Simulation summary

Ag1 As2 La1 Zn1 (P3m1)
functional: r2SCAN+rVV10
calculated smallest direct gap: 0.58 eV

Bi1 Ge1 Te3 (P-31m)
functional: DFT-HSE06
calculated smallest direct gap: 0.42 eV

In5 O12 Y3 (Ia-3d)
functional: DFT-HSE06
calculated smallest direct gap: 3.51 eV
calculated E<sub>gap</sub> with SO coupling: 3.50 eV
mass density: 6.27 g/cm³
energy above the lowest-energy combination of other phases: 103 meV per atom

Sc1 Sr1 Te4 Y1 (P2/m)
functional: DFT-HSE06
calculated smallest direct gap: 1.05 eV
calculated E<sub>gap</sub> with SO coupling: 0.77 eV
mass density: 5.00 g/cm³
energy above the lowest-energy combination of other phases: 26 meV per atom

Mn8 O29 Sr16 (P1)
functional: r2SCAN+U
calculated smallest direct gap: 1.61 eV
calculated E<sub>gap</sub> with SO coupling: 1.58 eV

BiAuCl6 (P-1)
functional: DFT-HSE06
calculated smallest direct gap: 2.77 eV
calculated E<sub>gap</sub> with SO coupling: 2.73 eV

Cu1 Hf1 K1 Te3 (P2<sub>1</sub>/m)
functional: DFT-HSE06
calculated smallest direct gap: 0.58 eV
calculated E<sub>gap</sub> with SO coupling: 0.38 eV

barium tin tetrafluoride (P4/nmm)
functional: DFT-HSE06
calculated smallest direct gap: 4.51 eV